DFT-PBEsol gives Ga diffusion along the (10-12)[1-210] symmetric tilt grain boundary in hcp Ru (remark: the same calculation in r2SCAN missed its lab check) a migration barrier of the pair of substitutional Ga and a vacancy on Ru sites (along [1-210]) of 2.31 eV, a migration barrier of the pair of substitutional Ga and a vacancy on Ru sites (along [10-1-1]) of 2.75 eV and a migration barrier of the Ga interstitial or interstitialcy (along [1-210]) of 0.77 eV.